First-principles data

1. H|Si2|CH3 at −2.5% strain with 12×10¹² holes per cm²: Quantum ESPRESSO (PBE, charged gate) gate voltage -0.898 V, capacitance-equivalent thickness 1.71 nm